Computed values

zinc-blende indium(III) phosphide (space group F-43m), H–Sn defect pair (H_i–Sn_In), charge state 0 / r2SCAN (remark: such values missed their lab check, which had only other elements; one k-point can split like atoms by about 0.3 eV) / initial-state P 2p binding-energy shift from the perfect crystal (one atom 0.8 Å from the defect's centre): 0.05 eV / initial-state In 3d binding-energy shift from the perfect crystal (mean over 3 atoms 2.7 Å from the defect's centre): -0.04 eV / initial-state P 2p binding-energy shift from the perfect crystal (mean over 5 atoms 4.2 Å from the defect's centre): 0.05 eV / initial-state P 2p binding-energy shift from the perfect crystal (mean over 3 atoms 4.3 Å from the defect's centre): -0.06 eV / initial-state In 3d binding-energy shift from the perfect crystal (mean over 4 atoms 4.9 Å from the defect's centre): 0.03 eV / initial-state In 3d binding-energy shift from the perfect crystal (mean over 3 atoms 6.5 Å from the defect's centre): -0.09 eV